DFT results

copper germanium selenide (space group Cm) was studied in DFT-r2SCAN, where its density of states within about 0.4 eV of the Fermi level equals 0.167 states/eV per atom.
Sb replacing As (Sb_{As}) in As2 Ge1 La4 (space group I-42d) (1-in-8 replacement) was studied in DFT-PBEsol, where its density of states within about 0.4 eV of the Fermi level equals 0.786 states/eV per atom.
Sr replacing Ba (Sr_{Ba}) in Ba2 Ir3 O9 (space group I23) (1-in-4 replacement) was studied in r²SCAN+SOC, where its density of states within about 0.4 eV of the Fermi level equals 0.488 states/eV per atom.
In replacing Zn (In_{Zn}) in Rh3 Zn1 (space group I4/mmm) (1-in-8 replacement) was studied in DFT-r2SCAN, where its density of states within about 0.4 eV of the Fermi level equals 0.817 states/eV per atom.
Within DFT-PBEsol, Bi substituting for Cd in Yb2CdS4 (space group I41/amd) (1 in 4) (remark: doubtful) is found to have a density of states within about 0.4 eV of the Fermi level of 3.586 states/eV per atom.
A neutral S-on-Se antisite (S_{Se}) (site 1 of 6) in Pt3 S2 Se6 Zr1 (space group P3m1) (cell size N_atoms = 36) was studied in r²SCAN+D3(BJ), where its density of states within about 0.4 eV of the Fermi level equals 0.126 states/eV per atom.
Within DFT-r2SCAN, a neutral Rh monovacancy (V_{Rh}) (next to 11 Pt and 1 Rh) in Pt13 Rh3 (space group Amm2) (cell size N_atoms = 32) is found to have a density of states within about 0.4 eV of the Fermi level of 1.487 states/eV per atom.
As replacing S (As_{S}) (site 2 of 3) in Nb1 S3 Se5 W3 (space group Pm) (1-in-6 replacement) was studied in GFN1-xTB (tight binding), where its density of states within about 0.4 eV of the Fermi level equals 0.596 states/eV per atom.